Simulation summary

DFT-PBEsol run on Cu2AlFeS4 (I-4) (remark: doubtful) finished: energy of mixing from CuAlS2 and CuFeS2 in the I-42d structure = 13.79 meV/atom